Calculated properties

We ran optPBE-vdW on a neutral H interstitial in RbMgIrCl6 (space group P312) (27 atoms per supercell, pure elements as reference) (remark: doubtful: it includes the strain energy of another functional's geometry) and found that its defect formation energy is 1.16 eV.
We ran BEEF-vdW on a neutral Al vacancy (5-fold site) in Sr3Al11 (space group Immm) (Al-rich limit, 42-atom supercell) (remark: doubtful: it includes the strain energy of another functional's geometry) and found that its defect formation energy is 0.90 eV.
When a neutral Se-on-W antisite (site 2 of 3) in TaW3S2Se6 (space group Pm) (24-atom cell, from the pure elements) is calculated with rVV10, the defect formation energy is 3.38 eV.
We ran r²SCAN on a neutral O vacancy (next to 4 Ga) in MgZnGa4O8 (space group R3m) (28-atom cell, from the pure elements) and found that its defect formation energy is 5.48 eV.
We ran HSE06 on a neutral U vacancy in UIrSi3 (space group I4mm) (25 atoms per supercell, pure elements as reference) (remark: doubtful: it includes the strain energy of another functional's geometry) and found that its defect formation energy is 3.78 eV.
When a neutral Cs self-interstitial in Cs2SnCl6 (space group P-3m1) (27 atoms per supercell, pure elements as reference) is calculated with r²SCAN+D3(BJ) (remark: doubtful: it includes the strain energy of another functional's geometry), the defect formation energy is -1.32 eV.
We ran r²SCAN on a neutral Te-on-Y antisite defect (next to 4 Bi and 2 Te) in Y5Bi4Te (space group I4/m) (30 atoms per supercell, pure elements as reference) (remark: doubtful) and found that its defect formation energy is 4.15 eV.
We ran r²SCAN+rVV10 on a neutral Pb-on-Zr antisite defect (8-fold site) in Zr5Pb3Sb (space group P6_3/mcm) (36 atoms per supercell, pure elements as reference) and found that its defect formation energy is 2.47 eV.